Simulation summary

1. cadmium tin magnesium selenide (Cd$_{3}$SnMgSe$_{5}$) [R3m]: PET-OMat-S (machine-learned potential) lowest optical phonon at the zone centre (negative if imaginary) 27.68 cm⁻¹
2. tetragonal calcium titanate perovskite: PBEsol lowest optical phonon at the zone centre (negative if imaginary) -102.7 cm⁻¹, mean electronic relative permittivity 6.360, long-wavelength refractive index (mean over directions) 2.522, birefringence (extraordinary less ordinary index) 0.013 [measured: CaTiO3 (Pnma): electronic permittivity 6 (from n squared); CaTiO3 (perovskite, Pnma): size of the birefringence 0.017 (at 589 nm); CaTiO3 (perovskite, orthorhombic, Pnma): refractive index 2.3 (single crystal, at 589 nm, mean of the principal indices)]